We ran r2SCAN+U on the (010) surface of Ca2FeGaO5 (Pnma) (ending in half a plane of O over Fe, from the bulk band edges) and found that its conduction band minimum below the vacuum level is 3.27 eV.